Calculated properties

formula & system & method & remark & log10(k/s⁻¹) from the adsorbed state at 250 °C \\
\hline
Si(100)-(2×1) with H-Si-Si-H surface dimers (one H per dimer atom) & reaction Mo(MeCp)(CO)2(NO) → MoC8H7NO3* (in which the surface's Si-Si bond parts; Mo(MeCp)(CO)2(NO) = dicarbonyl(methylcyclopentadienyl)(nitrosyl)molybdenum), surface cell area 1.18 nm², p = 10 Pa & transition-state theory on optB88-vdW//r2SCAN+rVV10 & r2SCAN+rVV10 missed its lab check on sticking probabilities; a higher saddle may lie on the way; with estimated vibrations & -11.1 \\
amorphous TiO2 with 4.1 OH per nm² & reaction [C6H6N]* + Ru(tmm)(CO)3 → [C6H6N]Ru(tmm)(CO)2* + CO (Ru(tmm)(CO)3 = tricarbonyl(trimethylenemethane)ruthenium) at a full inhibitor layer of aniline (bound by aniline + OH* → C6H6N* + H2O; 2.7 per nm²), less one molecule per cell,, 1.46 nm² cell, gas at 10 Pa & transition-state theory on rev-vdW-DF2//r2SCAN+rVV10 & not checked against measurements; from a constrained structure, not a true saddle; one patch of a glass that a learned potential made; with estimated vibrations & -4.8 \\
bare Ru(0001) & reaction CoCp(CO)2 → C7H4CoO2* + H* (by C-H scission; CoCp(CO)2 = dicarbonyl(cyclopentadienyl)cobalt) at a full inhibitor layer of bis(dimethylamino)dimethylsilane (bound by SiMe2(NMe2)2 → SiC6H17N2* + ½ H2; 1.9 per nm²), 1.57 nm² cell, gas at 10 Pa & transition-state theory on rev-vdW-DF2//r2SCAN+rVV10 & not checked against measurements; an unconfirmed saddle; the inhibitors move aside, over an unknown barrier; with estimated vibrations & -0.2 \\
a-HfO2 with a surface OH coverage of 6.7 per nm² & reaction O-H* + RuCpEt(CO)2 → O-Ru(C5H5)(CO)2* + C2H6 (RuCpEt(CO)2 = dicarbonyl(cyclopentadienyl)(ethyl)ruthenium), surface cell area 1.19 nm², p = 10 Pa & transition-state theory on optB88-vdW//r2SCAN+rVV10 & r2SCAN+rVV10 missed its lab check on sticking probabilities; one patch of a glass that a learned potential made; with estimated vibrations & -2.7 \\
methylated amorphous SiO2 (a model of SiOCH), with 2.8 Si-CH3 and 1.4 OH per nm² & reaction C-H* + RuO4 → C-(RuO4·H)* at a full inhibitor layer of HCOOH (bound by HCOOH + OH* → CHO2* + H2O; 1.4 per nm²), less one molecule per cell,, 1.45 nm² cell, gas at 10 Pa & transition-state theory on HSE06-D3(BJ)//r2SCAN+rVV10 & not checked against measurements; one patch of a glass that a learned potential made; the slab may have a lower form; with estimated vibrations & 0.4 \\
clean (110) surface of tungsten & reaction [C2H3O2]* + HfCp(OMe)3 → OMe* + [C2H3O2]Hf(C5H5)(OMe)2* (HfCp(OMe)3 = (cyclopentadienyl)trimethoxohafnium) at a full inhibitor layer of acetic acid (bound by AcOH → C2H3O2* + ½ H2; 7.4 per nm²), surface cell area 1.48 nm², p = 10 Pa & transition-state theory on rev-vdW-DF2//r2SCAN+rVV10 & not checked against measurements; from a constrained structure, not a true saddle; with estimated vibrations & -43.5 \\
clean TiN(100) surface & reaction [CH3O]* + Ru(PhEt)(Et-chd) → [CH3O]Ru(PhEt)* + Et-chd (Ru(PhEt)(Et-chd) = (1-ethyl-1,4-cyclohexadiene)(ethylbenzene)ruthenium) at a full inhibitor layer of trimethoxy(propyl)silane (bound by Si(nPr)(OMe)3 → SiC5H13O2* + CH3O*; 1.7 per nm²), less one molecule per cell,, surface cell area 1.78 nm², p = 10 Pa & transition-state theory on optB88-vdW//r2SCAN+rVV10 & not checked against measurements; a spectator ligand has slipped on or left its metal; from a constrained structure, not a true saddle; with estimated vibrations & -12.5 \\
a-Si3N4 with an areal density of 4.3 per nm² for NH2 and 4.3 per nm² for NH & reaction Ru(tmm)(CO)3 → Ru(tmm)(CO)2* + CO (Ru(tmm)(CO)3 = tricarbonyl(trimethylenemethane)ruthenium) at a full inhibitor layer of CF3COOH (bound by CF3COOH + NH2* → C2O2F3* + NH3; 3.4 per nm²), surface cell area 1.16 nm², p = 10 Pa & transition-state theory on rev-vdW-DF2//r2SCAN+rVV10 & not checked against measurements; its edge-sharing tetrahedra may be unusually reactive; one patch of a glass that a learned potential made; the slab has a lower form; with estimated vibrations & -9.4 \\